DFT results

Task: estimate the HSE06 on r2SCAN geometries result for a Ga atom (bonded to 4 O at 1.84 to 1.90 Å) (the higher in coupling of 2 such) in amorphous Ga-Zn-O with Ga:Zn = 5:1 (quenched structure 7, no defects) (remark: such values missed their lab check; a learned potential made the glass; the sign means little, as η is near 1).
Answer: C_Q(⁷¹Ga) 18.1 MHz

Q: What does DFT (r2SCAN) give for a Ga atom (bonded to 4 O; 3.80 Å from the defect) at an O vacancy with one H 4.4 Å away (charge -1; as H on metal; the missing O was bonded to 3 In; the metals nearest to the vacant site are In at 1.5 Å, In at 2.2 Å, Ga at 2.5 Å, In at 2.7 Å and In at 3.5 Å) in a-InGaZnO (In:Ga:Zn = 3:1:2) (remark: such values missed their lab check; a learned potential made the glass; it may ionize in a larger cell; metals trap two of the electrons, and in HSE06 such forms are almost never as stable as charge +1; includes a lasting rearrangement of the glass; the sign means little, as η is near 1)?
A: The C_Q(⁷¹Ga) is 17.6 MHz and the quadrupolar asymmetry parameter ηQ is 1.

Task: estimate the LAK on r2SCAN geometries result for a Ga atom (bonded to 4 O; 3.71 Å from the defect) at an O vacancy holding one H (charge +1; as H on metal; the missing O was bonded to 1 In, 2 Ga and 1 Zn; nearest metals Ga at 1.8 Å, In at 2.3 Å, Ga at 2.8 Å, Zn at 2.9 Å and Zn at 3.2 Å) in a-InGaZnO (In:Ga:Zn = 1:4:1) (remark: such values missed their lab check; a learned potential made the glass).
Answer: C_Q(⁷¹Ga) 33.0 MHz

Q: What does HSE06 on r2SCAN geometries give for a Ga atom (bonded to 5 O; 3.34 Å from the defect) at interstitial H (charge -1; as a hydroxyl; nearest metals Ga at 2.3 Å, Ga at 2.5 Å, In at 2.6 Å, Ga at 2.6 Å and In at 2.9 Å) in amorphous In-Ga-O with In:Ga = 1:1 (remark: such values missed their lab check; a learned potential made the glass; metals trap two of the electrons, and in HSE06 such forms are almost never as stable as charge +1; includes a lasting rearrangement of the glass)?
A: The C_Q(⁷¹Ga) is -25.4 MHz.

Task: estimate the HSE06 on r2SCAN geometries result for a Ga atom (bonded to 4 O; 2.40 Å from the defect) at interstitial H (charge +1; as a hydroxyl; nearest metals Zn at 2.4 Å, Ga at 2.4 Å, Zn at 2.5 Å, Zn at 2.7 Å and Ga at 2.9 Å) in amorphous Ga-Zn-O with Ga:Zn = 1:2 (remark: such values missed their lab check; a learned potential made the glass).
Answer: C_Q(⁷¹Ga) -22.8 MHz

Task: estimate the DFT (r2SCAN) result for a Ga atom (bonded to 4 O; 3.71 Å from the defect) at an O vacancy holding one H (charge -1; as H on metal; the missing O was bonded to 3 Ga; nearest metals Ga at 1.7 Å, Ga at 1.9 Å, Ga at 2.1 Å, Ga at 3.1 Å and Ga at 3.3 Å) in glassy Ga₂O₃ (remark: such values missed their lab check; a learned potential made the glass; metals trap two of the electrons; includes a lasting rearrangement of the glass).
Answer: C_Q(⁷¹Ga) -15.2 MHz and quadrupolar asymmetry parameter ηQ 0.27

Q: What does DFT (r2SCAN) give for a Ga atom (with a share of the trapped electrons; neighbours O at 1.87, 1.90 and 1.96 Å; nearest metal Zn at 2.71 Å; 2.79 Å from the defect) at interstitial H (charge -1; as a hydroxyl; nearest metals Zn at 2.3 Å, Ga at 2.4 Å, Ga at 2.5 Å, Ga at 2.7 Å and Ga at 2.8 Å) in amorphous Ga-Zn-O with Ga:Zn = 2:1 (remark: such values missed their lab check; a learned potential made the glass; metals trap two of the electrons; includes a lasting rearrangement of the glass; the sign means little, as η is near 1)?
A: The C_Q(⁷¹Ga) is 15.5 MHz and the quadrupolar asymmetry parameter ηQ is 0.84.

Q: What does DFT (r2SCAN) give for a Ga atom (bonded to 4 O; 2.57 Å from the defect) at interstitial H (charge -1; as a hydroxyl; nearest metals Ga at 2.6 Å, Ga at 2.6 Å, In at 2.6 Å, Ga at 2.6 Å and In at 2.7 Å) in a-InGaZnO (In:Ga:Zn = 3:2:1) (remark: such values missed their lab check; a learned potential made the glass; it may ionize in a larger cell; metals trap two of the electrons, and in HSE06 such forms are almost never as stable as charge +1)?
A: The C_Q(⁷¹Ga) is 13.4 MHz and the quadrupolar asymmetry parameter ηQ is 0.65.

Task: estimate the HSE06 on r2SCAN geometries result for a Ga atom (bonded to 4 O; to 5 O without the defect; 2.45 Å from the defect) at an O vacancy holding one H (charge +1; as H on metal; the missing O was bonded to 1 In, 1 Ga and 1 Zn; nearest metals In at 1.7 Å, Zn at 2.1 Å, Ga at 2.4 Å, In at 3.2 Å and In at 3.4 Å) in a-InGaZnO (In:Ga:Zn = 2:3:1) (remark: such values missed their lab check; a learned potential made the glass; includes a lasting rearrangement of the glass).
Answer: C_Q(⁷¹Ga) 14.1 MHz

Q: What does DFT (r2SCAN) give for a Ga atom (bonded to 4 O; 4.00 Å from the defect) at an O vacancy with one H 2.8 Å away (charge -1; as H on metal; the missing O was bonded to 3 Ga; the metals nearest to the vacant site are Ga at 1.5 Å, Ga at 1.7 Å, Ga at 2.2 Å, Ga at 3.2 Å and Ga at 3.3 Å) in amorphous In-Ga-O with In:Ga = 1:5 (remark: such values missed their lab check; a learned potential made the glass; metals trap two of the electrons, and in HSE06 such forms are almost never as stable as charge +1)?
A: The C_Q(⁷¹Ga) is 29.2 MHz and the quadrupolar asymmetry parameter ηQ is 0.49.

Q: What does DFT (r2SCAN) give for a Ga atom (bonded to 4 O; to 5 O without the defect; 2.38 Å from the defect) at interstitial H (charge +1; as a hydroxyl; nearest metals Ga at 2.3 Å, Ga at 2.4 Å, In at 2.8 Å, Ga at 2.9 Å and In at 3.0 Å) in amorphous In-Ga-Zn oxide (In:Ga:Zn = 1:2:1) (remark: such values missed their lab check; a learned potential made the glass; includes a lasting rearrangement of the glass)?
A: The C_Q(⁷¹Ga) is 9.8 MHz and the quadrupolar asymmetry parameter ηQ is 0.19.

Task: estimate the LAK on r2SCAN geometries result for a Ga atom (bonded to 5 O; 3.68 Å from the defect) at interstitial H (charge -1; as a hydroxyl; nearest metals Ga at 2.4 Å, Ga at 2.5 Å, Ga at 2.5 Å, In at 2.9 Å and Ga at 3.2 Å) in amorphous In-Ga-O with In:Ga = 1:2 (remark: such values missed their lab check; a learned potential made the glass; metals trap two of the electrons, and in HSE06 such forms are almost never as stable as charge +1; the sign means little, as η is near 1).
Answer: C_Q(⁷¹Ga) -14.7 MHz

Task: estimate the HSE06 on r2SCAN geometries result for a Ga atom (bonded to 4 O; 3.77 Å from the defect) at interstitial H (charge -1; as H on metal; nearest metals Zn at 1.7 Å, Zn at 2.0 Å, Zn at 2.4 Å, Zn at 2.5 Å and Zn at 2.9 Å) in amorphous Ga-Zn oxide (Ga:Zn = 1:5) (remark: such values missed their lab check; a learned potential made the glass; usually not the lowest form at this charge; the sign means little, as η is near 1).
Answer: C_Q(⁷¹Ga) -12.4 MHz

Q: What does LAK on r2SCAN geometries give for a Ga atom (neighbours O at 1.83, 1.86 and 1.88 Å; H at 1.57 Å; nearest metal In at 3.05 Å; 1.57 Å from the defect) at an O vacancy with one H 3.2 Å away (charge -1; as H on metal; the missing O was bonded to 1 In, 1 Ga and 1 Zn; the metals nearest to the vacant site are In at 1.7 Å, In at 2.0 Å, In at 2.3 Å, Zn at 2.3 Å and Zn at 3.7 Å) in a-InGaZnO (In:Ga:Zn = 5:1:6) (remark: such values missed their lab check; a learned potential made the glass; the structure isn't a minimum in HSE06; metals trap two of the electrons, and in HSE06 such forms are almost never as stable as charge +1)?
A: The C_Q(⁷¹Ga) is -17.4 MHz and the quadrupolar asymmetry parameter ηQ is 0.54.

Task: estimate the HSE06 on r2SCAN geometries result for a Ga atom (bonded to 4 O at 1.81 to 1.87 Å) in amorphous Ga-Zn oxide (Ga:Zn = 1:1) (defect-free, quenched sample 3) (remark: such values missed their lab check; a learned potential made the glass).
Answer: C_Q(⁷¹Ga) 14.8 MHz

Q: What does HSE06 on r2SCAN geometries give for a Ga atom (bonded to 4 O at 1.81 to 1.86 Å) in a-InGaZnO (In:Ga:Zn = 3:1:1) (quenched structure 8, no defects) (remark: such values missed their lab check; a learned potential made the glass; the sign means little, as η is near 1)?
A: The C_Q(⁷¹Ga) is 11.9 MHz.

Q: What does DFT (r2SCAN) give for a Ga atom (neighbours O at 1.83, 1.86 and 1.88 Å; H at 1.56 Å; nearest metal Ga at 2.93 Å; 1.56 Å from the defect) at an O vacancy holding one H (charge -1; as H on metal; the missing O was bonded to 1 In, 2 Ga and 1 Zn; nearest metals Ga at 1.5 Å, Zn at 1.7 Å, In at 2.4 Å, Ga at 2.5 Å and Ga at 2.9 Å) in amorphous InGaZnO4 (remark: such values missed their lab check; a learned potential made the glass; it may ionize in a larger cell; metals trap two of the electrons, and in HSE06 such forms are almost never as stable as charge +1; the sign means little, as η is near 1)?
A: The C_Q(⁷¹Ga) is -11.5 MHz and the quadrupolar asymmetry parameter ηQ is 0.99.

Q: What does HSE06 on r2SCAN geometries give for a Ga atom (bonded to 4 O at 1.83 to 1.86 Å) in a-InGaZnO (In:Ga:Zn = 1:3:2) (quenched structure 6, no defects) (remark: such values missed their lab check; a learned potential made the glass)?
A: The C_Q(⁷¹Ga) is 7.1 MHz.

Q: What does HSE06 on r2SCAN geometries give for a Ga atom (neighbours O at 1.82, 1.86 and 1.90 Å; H at 1.55 Å; nearest metal Zn at 3.04 Å; 1.55 Å from the defect) at an O vacancy with one H 2.2 Å away (charge -1; as H on metal; the missing O was bonded to 1 Ga and 2 Zn; the metals nearest to the vacant site are In at 1.6 Å, In at 1.8 Å, Ga at 2.5 Å, Zn at 2.6 Å and Zn at 3.2 Å) in amorphous In-Ga-Zn oxide (In:Ga:Zn = 2:1:3) (remark: such values missed their lab check; a learned potential made the glass; the structure isn't a minimum in HSE06; metals trap two of the electrons, and in HSE06 such forms are almost never as stable as charge +1; includes a lasting rearrangement of the glass)?
A: The C_Q(⁷¹Ga) is -17.1 MHz and the quadrupolar asymmetry parameter ηQ is 0.63.